DFT results

PBEsol run on Pt3CuAl2 (space group P4/mmm, no. 123) (remark: without LO-TO splitting) finished: highest optical phonon frequency at Γ = 330 cm⁻¹
PBEsol run on Mg2C (space group Fm-3m), +2.25% biaxial strain in the (110) plane, other dimensions held (remark: without LO-TO splitting) finished: highest optical phonon frequency at Γ = 392 cm⁻¹
MACE-MPA-0 (machine-learned potential) run on ordered Zr2Ge0.5Si0.5 (space group I422, no. 97), -1.5% biaxial strain in the (100) plane (remark: without LO-TO splitting) finished: highest optical phonon frequency at Γ = 240 cm⁻¹
PET-OMAD-S (machine-learned potential) run on Sc3As2S (space group Immm, no. 71) (remark: without LO-TO splitting) finished: highest optical phonon frequency at Γ = 291 cm⁻¹
SevenNet-l3i5 (machine-learned potential) run on Zr5MoN6 (space group P-6m2) (remark: without LO-TO splitting) finished: highest optical phonon frequency at Γ = 748 cm⁻¹
LDA run on Cs2AgCl (space group Cmcm, no. 63) (remark: without LO-TO splitting) finished: highest optical phonon frequency at Γ = 151 cm⁻¹
PBEsol run on Sc2MnAuC (space group P4/mmm), at 6 GPa (remark: not the ground state; without LO-TO splitting) finished: highest optical phonon frequency at Γ = 819 cm⁻¹
PBEsol+SOC run on SrMgS2 (space group P4/mmm) (remark: without LO-TO splitting) finished: highest optical phonon frequency at Γ = 306 cm⁻¹